amorphous In-Ga mixed oxide with a molar In-to-Ga ratio of 1:1, O atom (bonded to 3 In; 3.90 Å from the defect) at interstitial H (charge -1; as H on metal; nearest metals In at 1.8 Å, In at 2.1 Å, In at 3.1 Å, Ga at 3.3 Å and Ga at 3.3 Å); HSE06 on r2SCAN geometries (remark: such values missed their lab check; a learned potential made the glass; usually not the lowest form at this charge; includes a lasting rearrangement of the glass); quadrupole coupling C_Q of ¹⁷O: 4.34 MHz
MoP (P-6m2), WC-type structure, in tension along [0001], other stresses relaxed; RPBE; true tensile stress (at 1% tensile strain): 3.69 GPa; true tensile stress (at 2.5% tensile strain): 9.01 GPa; true tensile stress (at 5% tensile strain): 17.1 GPa; true tensile stress (at 7.5% tensile strain): 23.3 GPa; true tensile stress (at 10% tensile strain): 26.3 GPa; true tensile stress (at 12.5% tensile strain): 28.5 GPa
WO3 in non-crystalline form, reaction W-O + H2 → W-H + H-O of one molecule with one W-O bond, at one 1.83 Å bond picked as typical, with the attacked W bonded to 6 O, and the leaving O to 2 W at an angle of 112° to the bond; r2SCAN+rVV10 (remark: a learned potential made the glass; its cells are open ones, with large voids); zero-point correction to the energy of the molecule beside the bond before it reacts (relative to the free gas and the empty glass): 0.03 eV
the aqueous cleavage of the Si-Si bond of SiH3-SiH3 (a cluster model of silicon) by OH⁻, 2 further explicit waters, etchant at 1 mol/L, associative path; ωB97M-V/C-PCM//B3LYP-D4 (remark: this method missed its lab check); Gibbs energy barrier at 25 °C (largest rise from the reactants or any minimum reached first): 34.6 kJ/mol; log10 of the Eyring rate per bond in s⁻¹ (25 °C, 1 mol/L of etchant): 6.7
zincblende InP (F-43m), O_P-Sn_In associate, charge 0, C3v symmetry, atom: the defect's O, with 3 In as neighbours; r2SCAN meta-GGA; single-atom (Einstein) wavenumber (stiffest axis, with all other atoms held): 405 cm-1; single-atom (Einstein) wavenumber (middle axis, with all other atoms held): 405 cm-1; single-atom (Einstein) wavenumber (softest axis, with all other atoms held): 190 cm-1
zincblende SeZn (F-43m), Ba_Zn center; r2SCAN meta-GGA; Bader charge of the Ba atom (defect charge 0): 1.37 e
clean Pd(111), Si atom (in C3H9Si; bonded to 3 C, and to Pd of the surface) of reacted SiHMe3 (split into C3H9Si (on Pd) and H (on Pd)), coverage 0.95 per nm²; r2SCAN on r2SCAN+rVV10 geometries (remark: other products may be lower); Bader charge of Si (ground state): 2.55 e; Bader charge of Si (with the core hole, counting its charge): 1.46 e; adsorbate's gain of Bader electrons with the core hole (which overstates the charge transfer): 1.03
amorphous In-Ga-Zn oxide (In:Ga:Zn = 2:1:3), Zn atom (neighbours O at 1.96, 1.99 and 1.99 Å; H at 1.65 Å; nearest metal Zn at 2.81 Å; 1.65 Å from the defect) at an O vacancy holding two H (charge +2; as one H on metal and a hydroxyl; the missing O was bonded to 1 Ga and 3 Zn; nearest metals Zn at 1.9 Å, Zn at 2.0 Å, Zn at 2.3 Å, Ga at 3.1 Å and Zn at 3.4 Å); r2SCAN meta-GGA (remark: not checked against measurements; a learned potential made the glass; without the cell's charged background, about 0.2 eV higher per unit of positive charge; with the core hole its sign may differ); initial-state Zn 1s binding-energy shift (relative to its element's mean in the defect-free film): 0.22 eV; initial-state Zn 1s binding-energy shift (relative to the same atom without the defect): 0.57 eV
Ca-doped polar orthorhombic HfO2 (Pca2₁) with Ca on 6.25% of cation sites and charge-compensating vacancies on 3.12% of O sites, clamped to the polar phase's (001) plane at 0% biaxial strain, in its own lowest orientation, one quasi-random Hf30Ca2O62 cell; r2SCAN+rVV10; effective coordination number of Ca: 5.9; mean bond length of Ca: 2.303 Å; effective coordination number of Hf: 6.6; mean bond length of Hf: 2.124 Å; effective coordination number of O: 3.4; mean bond length of O: 2.128 Å
bixbyite In2O3 (Ia-3), vanadium-on-indium substitution, charge +1, spin 1/2, on the In site with 6 O at a mean 2.19 Å, about C2 symmetry, nucleus: In with 6 O at 2.13 to 2.26 Å, 3.35 Å from the atom with the most spin, mean of 2 alike; DD-PBE0 on HSE06 geometries (remark: the isotropic part lacks core polarization); isotropic ¹¹⁵In hyperfine coupling a: 104 MHz; axial ¹¹⁵In hyperfine coupling b (A∥ = a + 2b): 2.80 MHz
theta-Al2O3, Au_i center, in the lowest form on its migration path; HSE06 hybrid DFT (remark: a rival form or path lies close; not checked against measurements); lowest principal value of the elastic dipole (positive if it expands the crystal) (charge +1, Fermi level at the valence band top): 17.9 eV; middle principal value of the elastic dipole (positive if it expands the crystal) (charge +1, Fermi level at the valence band top): 24.8 eV; highest principal value of the elastic dipole (positive if it expands the crystal) (charge +1, Fermi level at the valence band top): 32.1 eV
cubic O3Y2 (Ia-3), Ca_Y-Ca_Y associate, charge -1, spin 1/2, on the Y site with 6 O at a mean 2.28 Å and the Y site with 6 O at a mean 2.28 Å, about C1 symmetry, nucleus: O with 4 Y at 2.25 to 2.37 Å, 2.89 Å from the atom with the most spin; r2SCAN on HSE06 geometries (remark: this charge is never the stable one); quadrupole coupling eQVzz/h of ¹⁷O: 1.34 MHz; net spin on the atom (in its Voronoi cell): 0.081 electrons
tetragonal Si2W (I4/mmm), chlorine trapped by the silicon vacancy; RPBE on rescaled r2SCAN geometries (remark: not checked against measurements); log10 of the vacancies per host atom needed to trap half of the Cl (100 °C): -83.8; log10 of the vacancies per host atom needed to trap half of the Cl (400 °C): -46.6; log10 of the vacancies per host atom needed to trap half of the Cl (800 °C): -29.3
an adlayer of atomic Zr on Al-terminated D023-ZrAl3(110), 1.47 nm² cell; rev-vdW-DF2 (remark: lies above a mixture of thinner and denser layers in rev-vdW-DF2); work function (6.8 per nm²): 3.72 eV; mean Bader charge per adsorbate (6.8 per nm²): 0.40 e; work function (8.2 per nm²): 3.91 eV; mean Bader charge per adsorbate (8.2 per nm²): 0.37 e
diamond cubic Si (Fd-3m), Pt_Si-Se_Si associate, charge 0, spin 1, about C3v symmetry, nucleus: Si with 4 Si at 2.35 to 2.36 Å, 6.0 Å from the atom with the most spin, mean of 3 alike; PBEsol on HSE06 geometries (remark: the ground state is unsure; a mean over unlike nuclei or directions; not a gapped ground state in this method; sensitive to the k-mesh); net spin on the atom (in its Voronoi cell): 0.008 electrons
H2O2* dissociation to 2 OH* on Mo(110) pre-covered with 10.7 O atoms/nm², 1.12 nm² cell; r2SCAN+rVV10//rev-vdW-DF2 (remark: the same calculation in rev-vdW-DF2 missed its lab check on clean surfaces' barriers; the layer has a lower arrangement that the search missed; no saddle, as the path falls straight to the products; the top lies below the separated reactants or products); energy of the proposed path's top above the separately adsorbed products: 5.51 eV